We ran r²SCAN on r²SCAN+rVV10 geometries on one Ar atom in amorphous-phase SiO2 (at one cell's bottleneck, in a ring of 9 Si and 9 O atoms, centred 2.18 Å from the nearest atom of the undisturbed glass, closest contact Ar to O 2.61 Å) (remark: not checked against measurements; a learned potential made the glass) and found that its bottleneck energy of the easiest permeation path through the glass, relative to the permeant in vacuum is 1.39 eV and its E_a for diffusion (highest transition state on the easiest route through the glass vs. the most stable site) is 1.49 eV.
We ran r²SCAN on an O atom (bonded to 1 In and 2 Ga; to 1 In and 3 Ga without the defect; 2.96 Å from the defect) at interstitial H (charge +1; as a hydroxyl; nearest metals Ga at 2.5 Å, Ga at 2.6 Å, Ga at 2.7 Å, In at 2.8 Å and Zn at 2.8 Å) in melt-quenched amorphous InGaZnO4 (quench rate 270 K/ps) (remark: not checked against measurements; a learned potential made the glass; without the cell's charged background, about 0.2 eV higher per unit of positive charge; with the core hole its sign may differ) and found that its O 1s binding energy shift without final-state effects, relative to the O average in the defect-free film is 0.04 eV and its O 1s binding energy shift in the initial-state approximation, relative to the same atom without the defect is 0.07 eV.